Computed values

Formula  Symmetry  Functional  net magnetization [Bohr magnetons per atom]
tetragonal FeInO  P4/mmm, tetragonal  r2SCAN+rVV10  0.00
monoclinic AgBr₆Cu₂  C2/c, monoclinic  r2SCAN+U+rVV10  0.11